Calculated properties

crystal & symmetry & case & theory & remark & result \\
\hline
dissociation of adsorbed CH$_2$CHCH$_2$ into adsorbed CH$_2$CHCH and H on Ir(211) & - & - & harmonic transition-state theory on RPBE//rev-vdW-DF2 & - & log₁₀ of the forward rate constant k$_f$ (s⁻¹) at 200 °C 5.9; log₁₀ of the forward rate constant k$_f$ (s⁻¹) at 300 °C 7.0; log₁₀ of the forward rate constant k$_f$ (s⁻¹) at 400 °C 7.8; log₁₀(k_−1/s⁻¹), reverse step, per site with θ = 1 for each reacting adsorbate, T = 300 °C 7.2 \\
perovskite modification of CaTiO$_3$ & - & (110) film at +2% biaxial strain, space group Pna21, pseudocubic axes a ≤ b & DFT-PBEsol & not checked against measurements & average polar displacement of Ti along a 0.000 Å; average polar displacement of Ti along b 0.000 Å; mean polar displacement Δ_Ti along c 0.106 Å \\
A15 Mo$_3$Ge & - & - & RPBE + Boltzmann transport & the same calculation in r2SCAN missed its lab check & EMFP at 295 K (ρλ product / phonon-limited resistivity) 5.71 nm; current-weighted electron MFP at 295 K 5.91 nm \\
Si(100)-2×1 surface saturated with H–Si–Si–OH dimers, all oriented the same way within a row & - & N atom (bonded to 2 C and Ta; N-C 1.45 Å, N-Ta 2.06 Å; one of 4 alike) of intact adsorbed Ta(NMe2)5, coverage 0.85 per nm² & PBEsol ΔSCF on r²SCAN+rVV10 geometries & its lab check passed, but had no case like this & N 1s core-electron binding energy (CEBE) from the adsorbate-free substrate's vacuum level on a scale anchored to one measured line 402.12 eV \\
α-cristobalite SiO2(101) with 4.9 OCH3 per nm² & - & recoil ejection of O(CH3) from the surface, kick along the outward normal to the group O(CH3) as a whole, which has 1 O-Si bond to the surface and whose O lies 1.83 Å below the highest atom, 1.63 nm² cell at 0 K, one trajectory after a recoil of 7.224 eV & r²SCAN molecular dynamics & - & perpendicular kinetic energy E$_⊥$ of O(CH$_3$) at 7.94 fs 5.43 eV; perpendicular kinetic energy E$_⊥$ of O(CH$_3$) at 18.71 fs 2.96 eV; perpendicular kinetic energy E$_⊥$ of O(CH$_3$) at 32.19 fs 1.23 eV; perpendicular kinetic energy E$_⊥$ of O(CH$_3$) at 54.69 fs 0.52 eV; perpendicular kinetic energy E$_⊥$ of O(CH$_3$) at 89.19 fs 0.25 eV; perpendicular kinetic energy E$_⊥$ of O(CH$_3$) at 132.69 fs 0.19 eV \\
Sn-site Si in free-standing 1T-SnSe$_2$ single layer & - & - & DFT-HSE06 & such sites, shapes and spins missed their lab check & overall spin moment when the charge is +2 0.0 μB; nearest-neighbor Si–Se distance in charge state +2 2.27 Å; Bader charge of Si for the defect in charge state +2 2.23 e; overall spin moment when the charge is +1 1 μB; nearest-neighbor Si–Se distance in charge state +1 2.28 Å; Bader charge of Si for the defect in charge state +1 2.24 e \\
wurtzite AlN with Sc on 50% of the cation sites & - & (0001) film at +1% biaxial strain, one quasi-random Al24Sc24N48 cell, uniform polarization reversal through the layered hexagonal structure & r²SCAN+rVV10 & - & volume per cation site at the transition state 22.37 Å^3; lattice parameter ratio c/a of the transition-state structure 1.293; calculated energy gap (at the transition state) 1.3 eV \\
reaction Ru(EtCp)(dmpd)* → Ru(CH3C(CH)CHC(CH2)CH3)(EtCp)* + H* on Ru(0001) precovered with 10.1 H per nm² & - & 1.59 nm² cell, dmpd: 2,4-dimethylpentadienyl & RPBE//rev-vdW-DF2 & the search may have missed a lower arrangement of the layer; any barrier to entering the layer is left out & E$_{TS}$ relative to the gas-phase reactant 2.21 eV \\
Mo(110)-(2×1) with 0.5 ML of O in threefold hollow sites & - & C atom (bonded to O and Mo; one of 5 alike) of intact adsorbed Mo(CO)6, coverage 0.89 per nm² & r²SCAN ΔSCF on r²SCAN+rVV10 geometries & its lab check passed, but had no case like this; at best metastable, as a reacted form is lower & binding energy of the C 1s photoemission line (zero at the Fermi level, calibrated using one measured line) 286.16 eV \\
reactant complex (RC) of HN(CH$_3$)$_2$(g) + cyclo[NHSiH$_2$NHSiH$_2$](g) → CH$_3$N(CH$_3$)SiH$_2$NHSiH$_2$NH$_2$(g) & - & singlet; second reactant: a molecular model of a silazane ring of two Si; surface modeled: silicon nitride & ωB97X-D3(BJ) & - & silicon–nitrogen distance for the bond that the reaction forms 2.28 Å; Si-N Mayer bond order (bond formed by the reaction) 0.31 \\
the gas-phase silylation InCl3 + SiH2Cl2 → In(SiHCl2)Cl2 + HCl & - & - & PBE0-D3(BJ)//ωB97X-D3(BJ) & not checked against measurements & reaction enthalpy ΔH$_r$ (298 K) 58.5 kJ mol⁻¹ \\
clean TiN(100) & - & H2O adsorbed on a full inhibitor layer of ethanol (bound by EtOH → C2H5O* + ½ H2; 6.7 per nm²), 1.78 nm² cell, gas at 10 Pa & transition-state theory on r²SCAN+rVV10 & this method missed its lab check on layers' densities and losses; the reference surface relaxed to a lower form & log₁₀ of the equilibrium fractional surface coverage of the undissociated molecule at 250 °C, reactions excluded -2.9 \\
non-crystalline In–Ga–Zn oxide with [In]:[Ga]:[Zn] = 2:1:1 & - & Zn atom (neighbours O at 1.92 and 1.93 Å; H at 1.64 and 1.65 Å; nearest metal In at 2.85 Å; 1.54 Å from the defect) at an O vacancy holding two H (charge 0; as two H on metals; the missing O was bonded to 1 In, 1 Ga and 1 Zn; nearest metals Zn at 1.5 Å, Ga at 2.0 Å, In at 2.2 Å, Ga at 2.8 Å and Zn at 3.7 Å) & LAK on r²SCAN geometries & such values missed their lab check; a learned potential made the glass; the sign means little, as η is near 1 & ⁶⁷Zn quadrupolar coupling constant C_Q 20.7 MHz; η (EFG) 0.99 \\
an extra Zn atom in organosilicate glass (SiCOH) with two methyl groups to three Si & - & charge +1, Fermi level at mid-gap, mean over cells' lowest sites & DFT-r2SCAN & not checked against measurements; the glass is a bond-switching model & formation energy in the Zn-rich limit (bulk Zn reference) 2.50 eV; solution energy relative to a free Zn atom 1.03 eV \\
the gas-phase reaction PH2(OiPr) → PH2(OH) + propene & - & - & ωB97M(2)//PBE0-D3(BJ) & not checked against measurements & H$_{TS}$ − H$_{reactants}$ at 298 K, single step 248.1 kJ mol⁻¹ \\
isolated neutral B–Na atom pair & - & lowest electronic state found, spin-unrestricted & scalar-relativistic r²SCAN & - & ⟨S²⟩(R = 0.6 Å) 2.00; ⟨S²⟩(R = 0.7 Å) 2.01; ⟨S²⟩(R = 0.8 Å) 2.01; ⟨S²⟩(R = 0.9 Å) 2.02; ⟨S²⟩(R = 1 Å) 2.02; ⟨S²⟩(R = 1.1 Å) 2.03 \\
Ni5Al3 & Cmmm & Al on Ni's site paired with one Ni vacancy, with the a axis shorter than b & RPBE & the same calculation in r2SCAN missed its lab check on diffusion in compounds & E$_m$ along c 1.69 eV; Q∥c (formation plus migration), stoichiometric crystal at 300 °C 2.99 eV; migration energy along c, referenced to the lowest-energy metastable state on the migration path 1.64 eV \\
Si(001)-2x1:H & - & reaction Si3H8(g) + H* → Si2H5* + SiH4(g) (exchange with a surface group; the molecule's Si atom gives one of its own H atoms to the leaving group, and takes the surface's) at a surface Ge atom next to Si, 2.36 nm² cell & r²SCAN+rVV10 & not checked against measurements & adsorption energy before reaction (negative if bound) -0.42 eV; reaction energy from separated reactants to separated products -0.50 eV; energy of the adsorbed products relative to the separated reactants, before desorption -0.71 eV; desorption energy of the gaseous product 0.21 eV \\
isolated neutral Na–Rh atom pair & - & lowest electronic state found, positive if the Rh end is positive & scalar-relativistic r²SCAN & - & dipole moment at R = 0.5 Å 2.32 D; dipole moment at R = 0.6 Å 1.87 D; dipole moment at R = 0.7 Å -0.42 D; dipole moment at R = 0.8 Å -2.09 D; dipole moment at R = 0.9 Å -2.89 D; dipole moment at R = 1 Å -3.11 D \\
underdense amorphous InGaZnO$_4$ of density 4.75 g/cm³ & - & O atom (bonded to 2 In, 1 Ga and 1 Zn at 1.87 to 2.39 Å), defect-free, quenched sample 7 & HSE06 on r²SCAN geometries & such values missed their lab check; a learned potential made the glass & nuclear quadrupole coupling constant C_Q of ¹⁷O 4.50 MHz \\
AlMe3 adsorbed on Ge(100)-(2×1), with one OH and one H on each dimer, and every OH on the same side of the row & - & coverage 0.78 per nm², reacted: split into AlC2H7O (with OH from the surface, on O) and CH3 (on Ge), 1 Al-C bond opened & ωB97M-V//r²SCAN+rVV10 & not checked against measurements; counts from the monomer, though the vapour can be largely dimers; other products may be lower & energy of reactive adsorption from the gas phase, negative for exothermic adsorption -2.81 eV \\
pristine W(110) & - & ordered monolayer of the carboxylic acid C9H18O2 (R-COOH → RCOO* + ½ H2, R = octyl), 4.04 molecules per nm², 2 per cell & BEEF-vdW on rev-vdW-DF2 geometries & not checked against measurements; a carboxylate has bent over, and binds through its carbon too & per-molecule reaction energy ΔE$_r$ (from the uncoated surface and gaseous reactant, ΔE$_r$ < 0 favorable) -2.20 eV \\
an extra W atom in amorphous Zr41Si11N48 & - & relaxed from the largest voids, mean over sites & DFT-r2SCAN & not checked against measurements; a learned potential made the glass & formation energy in the W-rich limit (bulk W reference) 1.75 eV \\
amorphous silicon oxycarbide with 9% C and no H (modelled as Si42C10O64) & - & over 5 cells of 116 atoms & PBE0-D3(BJ) on r²SCAN+rVV10 geometries & the glass is a bond-switching model & calculated E$_g$ at Γ (median, tail states counted) 6.71 eV \\